First-principles data

wurtzite gallium nitride [P6<sub>3</sub>mc], vacancy-Cd pair (v<sub>N</sub>–Cd<sub>Ga</sub>), charge +1, spin 1/2, about Cs symmetry, nucleus: Ga with 3 N at 1.89 to 1.90 Å, 3.18 Å from the atom with the most spin, mean of 2 alike / PBEsol on HSE06 geometries (remark: this charge is never the stable one) / C<sub>Q</sub>(⁶⁹Ga): 77.4 MHz / net unpaired spin inside the atomic Voronoi polyhedron: 0.133 electrons